Computed values

| formula | space group | system | measured | method | remark | result |
|---|---|---|---|---|---|---|
| TaIrAl | P-62m, #189 | - | - | HSE | - | density of states within about 0.4 eV of the Fermi level 0.303 states/eV per atom |
| Ta3Nb5P8 | P1 | neutral Ta vacancy (site 1 of 2), 32-atom cell, from the pure elements | - | r2SCAN+D3(BJ)-ATM+SOC | doubtful: it includes the strain energy of another functional's geometry | formation energy 4.8 eV |
| Pd6AuIn8 | R-3 | - | - | PET-OMat-S (machine-learned potential) | without LO-TO splitting | highest zone-center phonon 178 cm⁻¹ |
| In3Ga3As2Sb4 | C222, #21 | - | - | GGA-PBEsol | - | density of states within about 0.4 eV of the Fermi level 0.404 states/eV per atom |
| CsCaHCl2 | P4/mmm, #123 | - | - | vdW-DF-cx | - | volume 27 Å³ per atom |
| La2MnZnN | P4/mmm, #123 | neutral zinc-on-lanthanum antisite, 30-atom cell | - | r2SCAN+rVV10 | - | density of states within about 0.4 eV of the Fermi level 0.596 states/eV per atom; net spin moment of the cell 0.001 μB; largest spin moment on one atom 3.178 μB |
| Sc4RuRh2Sn | R-3m, #166 | - | - | rMS-RPBEl | - | density of states within about 0.4 eV of the Fermi level 0.468 states/eV per atom |
| Sc3Zn4Al2 | C2/m | (010) surface, 6.5 Å film | - | GGA-PBEsol | - | density of states within about 0.2 eV of the Fermi level 0.886 states/eV per atom |
| Pd5SnGe | P4/mmm | neutral Sn vacancy, 28-atom cell | - | r²SCAN | - | density of states within about 0.4 eV of the Fermi level 0.364 states/eV per atom |
| Pd8AuZn2 | C2/m | - | - | r2SCAN+SOC | - | density of states within about 0.4 eV of the Fermi level 0.773 states/eV per atom |
| Sr2TiPtO6(100) surface | I4/m, #87 | 8.2 Å film | - | HSE | - | electron affinity 4.8 eV |
| W2N3 | Cm, #8 | neutral tungsten self-interstitial, 30-atom cell, W-rich | - | PET-MAD-S 1.6 (machine-learned potential) | - | formation energy 0.1 eV |
| As4S3Te3 | Cm | - | - | HSE06@PBE | - | computed smallest direct gap 0.853 eV |
| Ta2CrPd9 | P4/mmm, #123 | neutral interstitial boron, 24-atom cell, from the pure elements | - | MACE-MPA-0 (machine-learned potential) | - | formation energy 0.8 eV |
| Ti2GaN MAX phase | - | nickel at the gallium position, 1 in 8 | - | GGA-PBEsol | - | substitution energy 1.1 eV |
| Zr5Al2Sb | Fmmm, #69 | lead at the antimony position, 1 in 4 | - | optPBE-vdW | doubtful: it includes the strain energy of another functional's geometry | substitution energy 1.4 eV |
| Ag2InNiF8 | P2/m, #10 | neutral indium-on-silver antisite, 24-atom cell | - | rVV10 | - | mean outward shift of the defect site's first shell of neighbours -0.222 Å; largest shift of a host atom 0.554 Å |
| Sc5SiTe4(100) surface | I4/m, #87 | 13.6 Å film | - | r²SCAN | - | surface energy 0.9 J/m² |
| La2SbTe3(100) surface | P4/nmm, #129 | 8.8 Å film | - | r²SCAN | - | surface energy 0.6 J/m² |
| SiC | P42/mnm, #136 | - | SiC (3C, F-43m): Debye temperature 1200 K; SiC (P63mc): transverse speed of sound 7.64 km/s (ceramic, pressureless sintered Enhanced Hexoloy, residual porosity, density 3.156 g/cm3, ultrasonic); SiC (phase not stated): Poisson's ratio 0.17 (dense ceramic), longitudinal speed of sound 12200 m/s (ceramic, density 3.1 g/cm3, acoustic microscopy pulse echo); SiC (α, P63mc): Vickers hardness 2500 kgf/mm² (pressureless-sintered dense commercial ceramic) | PET-OMat-S (machine-learned potential) | - | elastic constant C44 152.5 GPa; Poisson's ratio (Hill average) 0.189; Vickers hardness (empirical estimate) 22.50 GPa; longitudinal speed of sound in a polycrystal 11.30 km/s; transverse speed of sound in a polycrystal 6.997 km/s; elastic Debye temperature 1035 K |
| Mg5Zn | P4/mmm, #123 | - | - | rev-vdW-DF2 | - | density of states within about 0.2 eV of the Fermi level 0.397 states/eV per atom |
| orthorhombic CuGeO3 | Pmma, #51 | bismuth at the copper position, 1 in 6 | - | r²SCAN | not the ground state | net spin moment of the cell 4 μB; largest spin moment on one atom 0.655 μB |
| Mg5Rh4Pt | P4/mmm, #123 | - | - | PET-MAD-S 1.6 (machine-learned potential) | - | shear modulus (Hill average) 67.34 GPa; Young's modulus (Hill average) 168.9 GPa; elastic constant C11 181.3 GPa; elastic constant C12 82.20 GPa; elastic constant C13 77.99 GPa; elastic constant C33 190.3 GPa |
| TaW3S5Se3 | Pm | Mo substituting for W (next to 2 S and 4 Se), 1 in 6 | - | r2SCAN+SOC | doubtful: it includes the strain energy of another functional's geometry | substitution energy -0.4 eV |
| Mg2Sc3Ni3 | P63/mcm | neutral Mg vacancy, 32-atom cell, from the pure elements | - | GGA-PBEsol | - | formation energy 1.5 eV |
| Hf2CoNi3Si4 | P-4m2, #115 | bismuth at the silicon position (next to 2 Co, 2 Ni and 1 Si), 12.5% Bi | - | PBEsol+DMFT | - | largest lasting moment of a d shell in the paramagnet 0.352 μB; largest instantaneous moment of a d shell 1.372 μB |
| Ga5NAs4(100) surface | Imm2, #44 | 3.8 Å film | - | r²SCAN | - | electron affinity 3.6 eV |
| HgGaAlS3Se | P1, #1 | - | - | LAK | - | electron effective mass 0.24 electron masses |
| Zr7C2N5 | P-1, #2 | neutral interstitial hydrogen, 28-atom cell | - | GGA-PBEsol | - | density of states within about 0.4 eV of the Fermi level 0.285 states/eV per atom |
| Ag3SF2(010) surface | Immm, #71 | 4.9 Å film | - | r2SCAN+SOC | doubtful: it includes the strain energy of another functional's geometry | surface energy 0.4 J/m² |
| Ti4Ge2SnPb | P2/m, #10 | - | - | GGA-PBEsol | - | volume 19 Å³ per atom |
| Ag8Cu | P-3m1, #164 | neutral copper-on-silver antisite (site 4 of 4), 36-atom cell | - | r2SCAN+SOC | - | density of states within about 0.4 eV of the Fermi level 0.256 states/eV per atom |